Computed values

compound	functional	remark	W_sep [J/m²]
Σ39 (111) twist grain boundary in fcc Ir	RPBE	not checked against measurements	3.37